Simulation summary

We ran DFT-r2SCAN on the Hf(Y)–Vac(O) pair in cubic yttrium oxide (charge +1, on the Y site with 6 O at 2.25 to 2.33 Å) (remark: such values missed their lab check, which had only other elements) and found that its average change in yttrium 3d binding energy from its perfect-crystal value for 2 atoms 2.8 Å from the defect center (initial-state approximation) is 0.34 eV, its Y 3d EB(defective) − EB(pristine) in the initial-state picture for an atom 3.1 Å from the defect centre is 0.34 eV, its Y 3d EB(defective) − EB(pristine) in the initial-state picture for an atom 3.6 Å from the defect centre is 0.38 eV, its Y 3d EB(defective) − EB(pristine) in the initial-state picture for an atom 3.9 Å from the defect centre is 0.37 eV and its average change in yttrium 3d binding energy from its perfect-crystal value for 2 atoms 4.0 Å from the defect center (initial-state approximation) is 0.36 eV.